Calculated properties

Cu3TeS3Cl (Cm), under +0.5% of biaxial strain in the (11-20) plane / PBE / lattice constant a: 8.150 Å / lattice constant b: 7.411 Å / lattice constant c: 5.531 Å